According to r2SCAN+U+rVV10, Br6MnTl2V [P2_1/c, #14] has an electron effective mass m* of 0.96 m0.
At the r2SCAN level, InLiS4Zn2 [I-42m, #121] shows an electron effective mass m* of 0.26 m0.